Calculated properties

RPBE gives BrCl5RbTl5 in Pmmm a theoretical widest gap near the Fermi level of 2.836 eV and a theoretical gap between filled and empty levels of 2.836 eV.

HSE06 gives ordered HfS1.5Se0.5 in P3m1 (at a (0001) biaxial strain of -1.5%) a theoretical widest gap near the Fermi level of 0.944 eV and a theoretical gap between filled and empty levels of 0.944 eV.

PBE0 gives BaSrTiZrO6 in F-43m a theoretical widest gap near the Fermi level of 4.636 eV and a theoretical gap between filled and empty levels of 4.636 eV.

revTPSS gives GeSi5 in Cmc21 a theoretical widest gap near the Fermi level of 0.432 eV and a theoretical gap between filled and empty levels of 0.432 eV.

LDA predicts that Zr on the Sc site in ordered Sc0.5In0.5N in R-3m (+1.2% (0001) biaxial strain ({111} of the parent cubic lattice), 25% Zr-doped) has a theoretical widest gap near the Fermi level of 1.711 eV and a theoretical gap between filled and empty levels of 0.000 eV.

PBEsol predicts that In on the Ga site in AlAs3Ga2 in Imm2 (1 of 10 replaced) has a theoretical widest gap near the Fermi level of 0.797 eV and a theoretical gap between filled and empty levels of 0.797 eV.

LAK gives HgS2SeZn2 in P3m1 a theoretical widest gap near the Fermi level of 0.229 eV and a theoretical gap between filled and empty levels of 0.229 eV.

HSE06@PBE gives a neutral Ge antisite on the Si site (site 4 of 5) in C6GeSi5 in P3m1 (supercell of 48 atoms) a theoretical widest gap near the Fermi level of 2.580 eV and a theoretical gap between filled and empty levels of 2.580 eV.

rev-vdW-DF2 gives S on the Se site in MoSe2Te2W in P-6m2 (1 of 8 replaced) a theoretical widest gap near the Fermi level of 0.383 eV and a theoretical gap between filled and empty levels of 0.383 eV.

PBE+D3(BJ) predicts that N on the C site (site 6 of 6) in C6Si5Sn in P3m1 (N doping level: 5.56%) has a theoretical widest gap near the Fermi level of 1.381 eV and a theoretical gap between filled and empty levels of 0.000 eV.

PBEsol0 gives Br on the S site (site 1 of 3) in GeRb2S3 in C2/m (Br doping level: 16.7%) (remark: doubtful) a theoretical widest gap near the Fermi level of 1.618 eV.

HSE06 gives a neutral Mg-on-Pb antisite in MgPbO2 in P4/nmm (32-atom cell) a theoretical widest gap near the Fermi level of 3.096 eV and a theoretical gap between filled and empty levels of 3.096 eV.

PW91 predicts that the neutral Li self-interstitial in CLi in Immm (64-atom simulation cell, -1% equibiaxial strain parallel to (001)) has a theoretical widest gap near the Fermi level of 3.160 eV and a theoretical gap between filled and empty levels of 0.000 eV.

HSE03 predicts that a neutral Se antisite on the Mo site in MoSe3TeW in P3m1 (supercell of 24 atoms) (remark: doubtful: the step to a band edge, which was taken from another method's bands, may not hold here) has a theoretical widest gap near the Fermi level of 0.495 eV and a theoretical gap between filled and empty levels of 0.182 eV.

HSE06@PBE gives alpha-cristobalite GeO2 in P41212 a theoretical widest gap near the Fermi level of 4.911 eV and a theoretical gap between filled and empty levels of 4.911 eV. As measured, GeO2 (rutile, P42/mnm) has a band gap of 4.68 eV.

r2SCAN+D3(BJ) gives a neutral Ge vacancy in C3GeSi2 in P3m1 (supercell of 24 atoms) (remark: doubtful: the moment doesn't fit the electron count, so bands are partly filled on this k-mesh) a theoretical widest gap near the Fermi level of 0.572 eV and a theoretical gap between filled and empty levels of 0.000 eV.